{"compound": "Ga3Pd12W", "space_group": "P4/mmm", "method": "r2SCAN", "colour CIELAB (L*)": 83, "colour CIELAB (a*)": 3, "colour CIELAB (b*)": 0.00, "colour CIELAB (C*)": 3}
{"compound": "Ac4Al3O12V", "space_group": "Im-3m", "method": "HSE06", "sizes of the largest moments within atomic spheres (V) [μB]": 1.51}
{"compound": "MgSi3Y", "space_group": "Cmcm", "method": "r2SCAN", "interband ε2 (3 eV)": 14, "interband ε2 (5 eV)": 8.7}
{"compound": "F8Li2Mg3", "space_group": "Cmce", "method": "r2SCAN", "nearest neighbours (Li–F) [Å]": 1.85, "nearest neighbours (Mg–F) [Å]": 1.94}